Computed values

With HSE06 with spin–orbit coupling, we obtain for electrons in BaYAuTe$_2$Se (space group No. 63) a thermoelectric power at 300 K and a carrier density of 1e+18 cm⁻³ of -437 μV K⁻¹, a thermoelectric power at 300 K and a carrier density of 1e+19 cm⁻³ of -245 μV K⁻¹, a thermoelectric power at 300 K and a carrier density of 1e+20 cm⁻³ of -90 μV K⁻¹ and a thermoelectric power at 300 K and a carrier density of 1e+21 cm⁻³ of -27 μV K⁻¹.

With HSE06 with spin–orbit coupling, we obtain for electrons in PtSeS (space group No. 156) a thermoelectric power at 300 K and a carrier density of 1e+18 cm⁻³ of -520 μV K⁻¹, a thermoelectric power at 300 K and a carrier density of 1e+19 cm⁻³ of -326 μV K⁻¹, a thermoelectric power at 300 K and a carrier density of 1e+20 cm⁻³ of -160 μV K⁻¹ and a thermoelectric power at 300 K and a carrier density of 1e+21 cm⁻³ of -82 μV K⁻¹.

With HSE06 with spin–orbit coupling, we obtain for electrons in calcium metagermanate perovskite (space group No. 62) a thermoelectric power at 300 K and a carrier density of 1e+18 cm⁻³ of -391 μV K⁻¹, a thermoelectric power at 300 K and a carrier density of 1e+19 cm⁻³ of -202 μV K⁻¹ and a thermoelectric power at 300 K and a carrier density of 1e+20 cm⁻³ of -62 μV K⁻¹.

Calculations on electrons in Ca$_3$BN$_3$ (space group No. 123) with r2SCAN with spin–orbit coupling (remark: The undoped crystal's own electrons and holes change the coefficient by 10 μV/K or more up to 10¹⁸ per cm³ at 900 K, and the second set's often at heavier doping and lower temperature too. Those values hang on the gap, and on giving electrons and holes the same relaxation time. r2SCAN usually makes a gap too narrow. HSE06 gives these bands a gap of 1.32 eV) yield a thermoelectric power at 300 K and a carrier density of 1e+18 cm⁻³ of -379 μV K⁻¹, a thermoelectric power at 300 K and a carrier density of 1e+19 cm⁻³ of -192 μV K⁻¹, a thermoelectric power at 300 K and a carrier density of 1e+20 cm⁻³ of -59 μV K⁻¹ and a thermoelectric power at 300 K and a carrier density of 1e+21 cm⁻³ of -47 μV K⁻¹.